First-principles data

We ran transition-state theory on rev-vdW-DF2//r2SCAN+rVV10 on the reaction O-H* + O-Al(NMe2)2* → (O)2Al(NMe2)* + HNMe2 (later ligand exchange; following O-H* + Al(NMe2)3 → O-Al(NMe2)2* + HNMe2; the grafted Al is bonded to one O and one OH of the surface) on OH-covered a-SiO2 with 4.1 OH sites per nm² (1.45 nm² cell) (remark: r2SCAN+rVV10 missed its lab check on barriers; may be largely strain; one patch of a glass that a learned potential made; the products lie above the transition state) and found that its log10 of the rate constant of crossing the barrier in s⁻¹ from the start of the path at 100 °C is 11.6, its log10 of the rate constant of crossing the barrier in s⁻¹ from the start of the path at 200 °C is 11.9 and its log10 of the rate constant of crossing the barrier in s⁻¹ from the start of the path at 300 °C is 12.1. We ran HSE06 on r2SCAN geometries on an O atom (bonded to 2 In and 1 Ga; 3.19 Å from the defect) at an O vacancy with one H 2.1 Å away (charge -1; as H on metal; the missing O was bonded to 1 In, 1 Ga and 1 Zn; the metals nearest to the vacant site are Zn at 1.5 Å, Ga at 1.6 Å, In at 2.4 Å, Ga at 3.1 Å and Zn at 3.3 Å) in amorphous phase of In-Ga-Zn-O with 1:3:2 cation stoichiometry (remark: such values missed their lab check; a learned potential made the glass; the structure isn't a minimum in HSE06; metals trap two of the electrons, and in HSE06 such forms are almost never as stable as charge +1) and found that its electric quadrupole coupling constant C_Q of the O-17 nucleus is 5.24 MHz. We ran DFT (LDA) on a BaTiO3/BaZrO3 superlattice (perovskite structure, (111) orientation) (1 and 1 cation planes in turn, stress-free, space group Fm-3m, pseudocubic axes a ≤ b ≤ c) (remark: not checked against measurements) and found that its a-axis length is 4.040 Å, its lattice parameter b is 4.040 Å, its c is 4.040 Å, its volume per f.u. is 65.93 Å^3 and its avg. ∠M–X–M (X = anion linking MX₆ octahedra) is 180.0 degrees. We ran optB88-vdW//rev-vdW-DF2 on scission of surface-bound Al(C2H5)Cl2 into surface-bound AlCl2 and C2H5 on the Al/Ru termination of RuAl(110) (remark: the same calculation in rev-vdW-DF2 missed its lab check) and found that its barrier height from the adsorbed reactant to the transition state is 0.45 eV and its apparent activation barrier, referenced to the gas-phase reactant is -1.90 eV. We ran DFT (r2SCAN) on an interstitial N2 molecule in amorphous In-Ga-Zn oxide (In:Ga:Zn = 3:2:1) (mean over sites beside voids) (remark: a learned potential made the glass; not checked against measurements; a lower hop is often missed; one hop doesn't show how mobile it is) and found that its minimum activation energy for a single N2 diffusion jump in the 0 charge state is 1.55 eV. We ran r2SCAN+rVV10 on the reaction Si-N + CH3OH → Si-OCH3 + H-N of one molecule with one Si-N bond in amorphous Si28B24N54C8H10 cell representing SiBCN with 8 at.% H (at one 1.84 Å bond picked for a low transition state and for a low product, with the attacked Si bonded to 4 N, and the leaving N to 3 Si at angles of 108° and 129° to the bond) (remark: this method missed its lab check on reaction energies; the glass is a bond-switching model; this glass's gap and easiest reactions may be those of defects) and found that its ΔG of reaction at 25 °C, 1 bar per gas is -1.64 eV, its ΔG of reaction at 400 °C, 1 bar per gas is -0.99 eV and its ΔG of reaction at 900 °C, 1 bar per gas is -0.16 eV. When the solution-phase reaction HOCl + GeH4 → HCl + GeH3(OH) (solvent: water) (undissociated molecules at 1 mol/L in pure water, no explicit solvent) is calculated with r2SCAN-D4/SMD//B3LYP-D4 (remark: checked against only a few measurements), the Gibbs free energy of reaction at 25 °C is -269.4 kJ mol⁻¹. We ran HSE06-D3(BJ)//r2SCAN+rVV10 on the ligand transfer F* + Zn(C2H5)2 → C2H5* + ZnF(C2H5), which hands C2H5 to a top La atom (originally bonded to 9 F) on LaF3(0001) facet (1.33 nm² cell) (remark: r2SCAN+rVV10 missed its lab check on barriers; a lower path may exist; the barrier may be largely the molecule's release from another site) and found that its activation energy from the adsorbed state is 1.75 eV, its transition-state energy vs. reactants at infinite separation is 0.91 eV, its reverse barrier height referenced to the adsorbed products is 0.22 eV and its overall activation barrier including product desorption (maximum energy increase from any state to a subsequent one) is 2.55 eV.